Simulation summary

| Compound | Space group | Method | Remark | net spin moment [μB/atom] |
|---|---|---|---|---|
| Na2Au | I4/mcm | DFT-r2SCAN | - | 0.00 |
| SrCu3Ge4O12 | Im-3 | r2SCAN+U | - | 0.15 |
| Ba3Nb2S7 | I4/mmm | DFT-r2SCAN | - | 0.00 |
| Li2ThPd5 | I4/mmm | DFT-r2SCAN | - | 0.00 |
| BaCu3Ge2 | C2/m | DFT-r2SCAN | - | 0.00 |
| Ac2Be2O5 | C2/c | DFT-HSE06 | - | 0.00 |
| CuGeAsSe | R3m | DFT-HSE06 | - | 0.00 |
| Dy2(SeO4)3 | Pbcn | DFT-HSE06 | 4f moments left out | 0.00 |
| Ba4BiInO8 | Cmmm | DFT-HSE06 | - | 0.00 |
| ScAl2B6 | P6/mmm | DFT-r2SCAN | - | 0.00 |
| Th4ZnGa3 | Imm2 | DFT-r2SCAN | the magnetic order is undecided | 0.17 |
| Y4Sb3 | I-43d | r2SCAN+rVV10 | - | 0.37 |
| SrAg4Ge2 | Cmmm | DFT-r2SCAN | - | 0.00 |
| Sr2RuTaO6 | P4/mmm | DFT-r2SCAN | the magnetic order is undecided | 0.11 |
| EuSnI4 | P2/m | DFT-r2SCAN | the magnetic order is undecided | 1.17 |
| Sr4Te3 | R-3m | DFT-r2SCAN | - | 0.00 |
| KTa2Se4 | Pm | DFT-PBEsol | - | 0.00 |
| Ba2Nb2O7 | P-1 | DFT-r2SCAN | - | 0.00 |
| BiInTe | P-3m1 | DFT-HSE06 | - | 0.00 |
| Mg2Ga2Te5 | C2 | DFT-HSE06 | - | 0.00 |
| beta-As2Te3 | R-3m | r2SCAN+rVV10 | - | 0.00 |
| Ag2MgSiSe4 | Pc | DFT-r2SCAN | - | 0.00 |
| NaPbF3 | R3c | DFT-r2SCAN | - | 0.00 |
| NbTe5 | Cmcm | rev-vdW-DF2 | - | 0.00 |